glassy InGaZnO₄, O vacancy (charge +1; the missing O was bonded to 3 In; nearest metals In at 1.9 Å, In at 2.0 Å, In at 2.2 Å, Zn at 3.1 Å and In at 3.2 Å); LAK on r2SCAN geometries (remark: not checked against measurements; a learned potential made the glass; it may ionize in a larger cell; this form is never the stable one in HSE06); root-mean-square width of the entire electron spin resonance spectrum arising from indium, gallium and hydrogen hyperfine interactions 305.1 mT; standard deviation of the full EPR spectrum due to In, Ga and H hyperfine splittings excluding the largest-contributing nucleus 37.0 mT; spin participation number divided by the number of atoms in the cell (N ≈ 170) 0.053